Calculated properties

Crystal	Symmetry	System	Functional	Remark	Result
YAG (Y3Al5O12)	Ia-3d, No. 230	Al-site C, 24d site, 4-fold O coordination, mean distance 1.77 Å	r2SCAN with HSE06 band edges	this method missed its lab check on levels	zero-phonon line (ZPL) for hole capture at q = -1 4.70 eV; reorganization energy for hole capture by the q = -1 defect 2.68 eV; average phonon energy ⟨ħω⟩ for hole trapping at a defect of charge -1 62 meV; Huang–Rhys factor (lower bound) for hole capture in the -1 charge state 43.4; classical energy barrier for hole capture by multiphonon emission at charge -1 0.38 eV; emission FWHM at room temperature for hole capture in charge state -1 1.05 eV
h-BN	P63/mmc	Ge on B's site	r2SCAN+rVV10 with HSE06 band edges	this method missed its lab check on levels	zero-phonon line energy E_ZPL for capture of an electron by the defect with charge +1 2.77 eV; lattice reorganization energy λ (e⁻ capture, initial q = +1) 2.08 eV; average vibrational quantum for electron capture by a centre of charge +1 39 meV; lower bound to the Huang-Rhys S factor for electron capture at a centre in charge state +1 53.4; classical electron capture barrier ΔE_b (initial charge +1) 0.06 eV
zinc-blende AlP	F-43m, No. 216	Mo interstitial	DD-RSH-CAM	a lower state may be missing; this method missed its lab check on levels	zero-phonon line (ZPL) for hole capture at q = 0 1.38 eV; reorganization energy for hole capture by the q = 0 defect 0.20 eV; average phonon energy ⟨ħω⟩ for hole trapping at a defect of charge 0 47 meV; Huang–Rhys factor (lower bound) for hole capture in the 0 charge state 4.3; classical energy barrier for hole capture by multiphonon emission at charge 0 1.75 eV; emission maximum assuming radiative hole capture by a center of charge 0 1.18 eV
2H-MoTe2	-	Te-site H	DD-RSH-CAM	this method missed its lab check on levels	zero-phonon line (ZPL) for hole capture at q = -1 0.66 eV; reorganization energy for hole capture by the q = -1 defect 0.12 eV; average phonon energy ⟨ħω⟩ for hole trapping at a defect of charge -1 26 meV; Huang–Rhys factor (lower bound) for hole capture in the -1 charge state 4.6; classical energy barrier for hole capture by multiphonon emission at charge -1 0.60 eV; emission maximum assuming radiative hole capture by a center of charge -1 0.54 eV
wurtzite ZnO	P6_3mc, No. 186	Zn-site K	HSE	not checked against measurements	zero-phonon line energy E_ZPL for capture of an electron by the defect with charge 0 2.27 eV; lattice reorganization energy λ (e⁻ capture, initial q = 0) 0.69 eV; average vibrational quantum for electron capture by a centre of charge 0 48 meV; lower bound to the Huang-Rhys S factor for electron capture at a centre in charge state 0 14.2; classical electron capture barrier ΔE_b (initial charge 0) 0.91 eV; luminescence band maximum for radiative capture of an electron by the defect with charge 0 1.58 eV
diamond (C)	-	Ga at a substitutional site	DD-RSH-CAM	this method missed its lab check on levels	zero-phonon line energy E_ZPL for capture of an electron by the defect with charge 0 4.34 eV; lattice reorganization energy λ (e⁻ capture, initial q = 0) 0.21 eV; average vibrational quantum for electron capture by a centre of charge 0 139 meV; lower bound to the Huang-Rhys S factor for electron capture at a centre in charge state 0 1.5; classical electron capture barrier ΔE_b (initial charge 0) 20.57 eV; luminescence band maximum for radiative capture of an electron by the defect with charge 0 4.13 eV
tetragonal GeSi3	P-4m2, No. 115	Ge-site N, atomically ordered alloy	DD-RSH-CAM	this method missed its lab check on levels	zero-phonon line energy E_ZPL for capture of an electron by the defect with charge +1 0.63 eV; lattice reorganization energy λ (e⁻ capture, initial q = +1) 0.36 eV; average vibrational quantum for electron capture by a centre of charge +1 13 meV; lower bound to the Huang-Rhys S factor for electron capture at a centre in charge state +1 27.9; classical electron capture barrier ΔE_b (initial charge +1) 0.05 eV
orthorhombic ZrO2	Pca2_1, No. 29	Zr-site Sn	r2SCAN with HSE06 band edges	-	zero-phonon line (ZPL) for hole capture at q = -2 4.12 eV; reorganization energy for hole capture by the q = -2 defect 1.06 eV; average phonon energy ⟨ħω⟩ for hole trapping at a defect of charge -2 61 meV; Huang–Rhys factor (lower bound) for hole capture in the -2 charge state 17.3; classical energy barrier for hole capture by multiphonon emission at charge -2 2.22 eV; emission FWHM at room temperature for hole capture in charge state -2 0.66 eV
zinc-blende GaP	-	P-site O	r2SCAN with HSE06 band edges	this method missed its lab check on levels	zero-phonon line (ZPL) for hole capture at q = 0 1.29 eV; reorganization energy for hole capture by the q = 0 defect 0.31 eV; average phonon energy ⟨ħω⟩ for hole trapping at a defect of charge 0 20 meV; Huang–Rhys factor (lower bound) for hole capture in the 0 charge state 15.4; classical energy barrier for hole capture by multiphonon emission at charge 0 0.78 eV; emission FWHM at room temperature for hole capture in charge state 0 0.30 eV
B1 MgO	-	Mg-site Cu	DD-RSH-CAM	this method missed its lab check on levels	zero-phonon line (ZPL) for hole capture at q = -1 6.11 eV; reorganization energy for hole capture by the q = -1 defect 1.49 eV; average phonon energy ⟨ħω⟩ for hole trapping at a defect of charge -1 73 meV; Huang–Rhys factor (lower bound) for hole capture in the -1 charge state 20.3; classical energy barrier for hole capture by multiphonon emission at charge -1 3.59 eV; emission maximum assuming radiative hole capture by a center of charge -1 4.62 eV
3C-SiC	F-43m, No. 216	C-site Ba	HSE	-	zero-phonon line energy E_ZPL for capture of an electron by the defect with charge +3 1.14 eV; lattice reorganization energy λ (e⁻ capture, initial q = +3) 0.19 eV; average vibrational quantum for electron capture by a centre of charge +3 81 meV; lower bound to the Huang-Rhys S factor for electron capture at a centre in charge state +3 2.3; classical electron capture barrier ΔE_b (initial charge +3) 1.19 eV; luminescence band maximum for radiative capture of an electron by the defect with charge +3 0.95 eV
diamond cubic Si	-	I at a substitutional site	r2SCAN with HSE06 band edges	-	zero-phonon line energy E_ZPL for capture of an electron by the defect with charge +2 0.74 eV; lattice reorganization energy λ (e⁻ capture, initial q = +2) 0.03 eV; free-to-bound emission linewidth at room temperature (electron capture in charge state +2) 0.10 eV
sinoite (Si2ON2)	-	Si-site Ga	r2SCAN with HSE06 band edges + a polaron self-interaction correction	this method missed its lab check on levels	zero-phonon line energy E_ZPL for capture of an electron by the defect with charge 0 5.19 eV; lattice reorganization energy λ (e⁻ capture, initial q = 0) 0.99 eV; average vibrational quantum for electron capture by a centre of charge 0 92 meV; lower bound to the Huang-Rhys S factor for electron capture at a centre in charge state 0 10.7; classical electron capture barrier ΔE_b (initial charge 0) 4.48 eV; free-to-bound emission linewidth at room temperature (electron capture in charge state 0) 0.73 eV
wurtzite AlN	P63mc	Li on Al's site	DD-RSH-CAM	-	zero-phonon line energy E_ZPL for capture of an electron by the defect with charge -1 3.88 eV; lattice reorganization energy λ (e⁻ capture, initial q = -1) 0.88 eV; average vibrational quantum for electron capture by a centre of charge -1 77 meV; lower bound to the Huang-Rhys S factor for electron capture at a centre in charge state -1 11.3; classical electron capture barrier ΔE_b (initial charge -1) 2.59 eV; luminescence band maximum for radiative capture of an electron by the defect with charge -1 3.01 eV
tetragonal HfSiO4	I4_1/amd, No. 141	O-site H	r2SCAN with HSE06 band edges	the carriers may be the host's own; this method missed its lab check on levels	zero-phonon line (ZPL) for hole capture at q = -1 5.19 eV; reorganization energy for hole capture by the q = -1 defect 1.82 eV; average phonon energy ⟨ħω⟩ for hole trapping at a defect of charge -1 69 meV; classical energy barrier for hole capture by multiphonon emission at charge -1 1.55 eV; emission FWHM at room temperature for hole capture in charge state -1 0.90 eV
wurtzite CdS	P6_3mc, No. 186	Al interstitial	r2SCAN+rVV10 with HSE06 band edges	a lower state may be missing; the guest may have taken a host atom's site; an unsure finite-size correction; a charge may not be stable	zero-phonon line (ZPL) for hole capture at q = +2 1.47 eV; reorganization energy for hole capture by the q = +2 defect 0.50 eV; average phonon energy ⟨ħω⟩ for hole trapping at a defect of charge +2 30 meV; classical energy barrier for hole capture by multiphonon emission at charge +2 0.47 eV; emission FWHM at room temperature for hole capture in charge state +2 0.40 eV
3R-MoS2	-	S-site C, site 3a, first coordination shell 3 × Mo, average site–Mo distance 2.40 Å	DD-RSH-CAM	-	zero-phonon line energy E_ZPL for capture of an electron by the defect with charge 0 0.69 eV; lattice reorganization energy λ (e⁻ capture, initial q = 0) 0.18 eV; average vibrational quantum for electron capture by a centre of charge 0 52 meV; lower bound to the Huang-Rhys S factor for electron capture at a centre in charge state 0 3.4; classical electron capture barrier ΔE_b (initial charge 0) 0.37 eV; luminescence band maximum for radiative capture of an electron by the defect with charge 0 0.51 eV
orthorhombic Si2CN4	Aea2, No. 41	B interstitial	HSE	a lower state may be missing; this method missed its lab check on levels	zero-phonon line (ZPL) for hole capture at q = 0 2.94 eV; reorganization energy for hole capture by the q = 0 defect 1.89 eV; average phonon energy ⟨ħω⟩ for hole trapping at a defect of charge 0 103 meV; Huang–Rhys factor (lower bound) for hole capture in the 0 charge state 18.3; classical energy barrier for hole capture by multiphonon emission at charge 0 0.15 eV
2H-WSe2	P63/mmc	As on W's site	r2SCAN+rVV10 with HSE06 band edges	this method missed its lab check on levels	zero-phonon line energy E_ZPL for capture of an electron by the defect with charge 0 0.93 eV; lattice reorganization energy λ (e⁻ capture, initial q = 0) 0.02 eV; free-to-bound emission linewidth at room temperature (electron capture in charge state 0) 0.08 eV
monoclinic ScAl7N8	Cm, No. 8	Sc-site La, atomically ordered alloy	HSE	-	zero-phonon line energy E_ZPL for capture of an electron by the defect with charge +1 4.42 eV; lattice reorganization energy λ (e⁻ capture, initial q = +1) 0.79 eV; average vibrational quantum for electron capture by a centre of charge +1 71 meV; lower bound to the Huang-Rhys S factor for electron capture at a centre in charge state +1 11.2; classical electron capture barrier ΔE_b (initial charge +1) 4.13 eV; luminescence band maximum for radiative capture of an electron by the defect with charge +1 3.62 eV
B4C	Cm	Sb on C's site, on the 2a site with 6 B neighbours at a mean 1.74 Å	r2SCAN with HSE06 band edges	this method missed its lab check on levels	zero-phonon line (ZPL) for hole capture at q = -1 2.64 eV; reorganization energy for hole capture by the q = -1 defect 0.46 eV; average phonon energy ⟨ħω⟩ for hole trapping at a defect of charge -1 84 meV; Huang–Rhys factor (lower bound) for hole capture in the -1 charge state 5.5; classical energy barrier for hole capture by multiphonon emission at charge -1 2.56 eV; emission FWHM at room temperature for hole capture in charge state -1 0.48 eV
macedonite (PbTiO3)	-	Cu interstitial	HSE	a lower state may be missing; this method missed its lab check on levels	zero-phonon line (ZPL) for hole capture at q = +1 1.79 eV; reorganization energy for hole capture by the q = +1 defect 1.42 eV; average phonon energy ⟨ħω⟩ for hole trapping at a defect of charge +1 45 meV; classical energy barrier for hole capture by multiphonon emission at charge +1 0.02 eV
cubic Y2O3	Ia-3	Ba on Y's site, on the 8a site with 6 O neighbours at a mean 2.28 Å	DD-RSH-CAM	a charge may not be stable; this method missed its lab check on levels	zero-phonon line energy E_ZPL for capture of an electron by the defect with charge 0 5.10 eV; lattice reorganization energy λ (e⁻ capture, initial q = 0) 1.33 eV; average vibrational quantum for electron capture by a centre of charge 0 49 meV; lower bound to the Huang-Rhys S factor for electron capture at a centre in charge state 0 27.3; classical electron capture barrier ΔE_b (initial charge 0) 2.68 eV; luminescence band maximum for radiative capture of an electron by the defect with charge 0 3.77 eV
orthorhombic YF3	Pnma	Ge on Y's site	r2SCAN with HSE06 band edges	this method missed its lab check on levels	zero-phonon line energy E_ZPL for capture of an electron by the defect with charge +1 5.42 eV; lattice reorganization energy λ (e⁻ capture, initial q = +1) 3.46 eV; average vibrational quantum for electron capture by a centre of charge +1 51 meV; lower bound to the Huang-Rhys S factor for electron capture at a centre in charge state +1 68.4; classical electron capture barrier ΔE_b (initial charge +1) 0.28 eV; free-to-bound emission linewidth at room temperature (electron capture in charge state +1) 1.14 eV